[r2SCAN+rVV10] NpRb3S8Tb3 (R-3m): mean Bader basin volume (Rb) = 28.0 Å³, mean Bader basin volume (Tb) = 16.2 Å³, mean Bader basin volume (Np) = 19.1 Å³, mean Bader basin volume (S) = 33.3 Å³